DFT results

Compound, Space group, Functional, Remark, Mean electron mass [m_e]
monoclinic AgLuS2, C2, r²SCAN, -, 0.49
tetragonal TiAu2Li2S4, I-42m, GGA-PBEsol, -, 0.54
GaAlAsSb, P3m1, GGA-PBEsol, doubtful: the gap is so narrow that the bands may be inverted, 0.11
orthorhombic PtCs2F2Br2, Pmm2, GGA-PBEsol, -, 1.19
YAlPAs, R3m, r²SCAN, -, 1.46
tetragonal GaIn4P4As, I-4m2, r²SCAN, -, 0.07
cubic ZnCdRbCsF6, F-43m, MS2, -, 0.42
Mg6HfO8, Fm-3m, TASK, -, 1.55